ZnCdMnNbO6 (P1) was studied in HSE06, where its transverse speed of sound in a polycrystal equals 3.367 km/s and its elastic Debye temperature equals 498.2 K.
WTa5Nb (Cm) was studied in PET-MAD-S 1.6 (machine-learned potential), where its transverse speed of sound in a polycrystal equals 1.579 km/s and its elastic Debye temperature equals 203.1 K.
SrLa3MgIn3 (R3m) was studied in PET-MAD-S 1.6 (machine-learned potential), where its transverse speed of sound in a polycrystal equals 1.652 km/s and its elastic Debye temperature equals 174.6 K.
Ca2MgAsSb (Cmc2_1) was studied in GGA-PBEsol, where its transverse speed of sound in a polycrystal equals 2.653 km/s and its elastic Debye temperature equals 291.7 K.
Within MACE-MPA-0 (machine-learned potential), AgCo4MnTe2Se6 (R3m) is found to have a transverse speed of sound in a polycrystal of 2.099 km/s and an elastic Debye temperature of 258.3 K.
Rb2TiBrCl5 (I4mm) was studied in GGA-PBEsol, where its transverse speed of sound in a polycrystal equals 1.514 km/s and its elastic Debye temperature equals 166.2 K.
Within PET-OMAD-S (machine-learned potential), La3Pt4ZnCd3 (Cm) is found to have a transverse speed of sound in a polycrystal of 1.164 km/s and an elastic Debye temperature of 140.6 K.
Ti3Fe5RuSi3 (Imm2) was studied in r²SCAN, where its transverse speed of sound in a polycrystal equals 4.741 km/s and its elastic Debye temperature equals 690.6 K.
MnCo2Al3 (P4/mmm) was studied in GGA-PBEsol, where its transverse speed of sound in a polycrystal equals 4.239 km/s and its elastic Debye temperature equals 617.6 K.
Within MACE-MPA-0 (machine-learned potential), Co4Zn4Sn2SiGe (Imm2) is found to have a transverse speed of sound in a polycrystal of 2.666 km/s and an elastic Debye temperature of 354.0 K.
Within PET-OMat-S+D3(BJ) (machine-learned potential), Ga2Te2Se (Cc) is found to have a transverse speed of sound in a polycrystal of 1.865 km/s and an elastic Debye temperature of 200.4 K.
Within PET-MAD-S 1.6 (machine-learned potential), Al3GaS2Se4 (P1) is found to have a transverse speed of sound in a polycrystal of 2.470 km/s and an elastic Debye temperature of 281.0 K.